DFT results

At the HSE06 ΔSCF on r²SCAN geometries level, an O atom (of a hydroxyl; neighbours In at 2.12 Å (which has 6 O), In at 2.30 Å (6 O), In at 2.41 Å (4 O); H at 1.022 Å; 1.02 Å from the defect) at interstitial H (charge -1; as a hydroxyl; nearest metals Zn at 2.6 Å, In at 2.7 Å, In at 2.7 Å, In at 2.7 Å and In at 2.9 Å) in non-crystalline InGaZnO4 formed by cooling at 270 kelvin per picosecond (remark: a learned potential made the glass; it may ionize in a larger cell; metals trap two of the electrons, and in HSE06 such forms are almost never as stable as charge +1; without the cell's charged background, about 0.2 eV higher per unit of positive charge) shows a ΔBE(O 1s) relative to the O mean in the defect-free film of 0.41 eV.